First-principles data

| compound | symmetry | method | ε(0) |
|---|---|---|---|
| NaInHfF6 | P312 | DFT-PBEsol | 10 |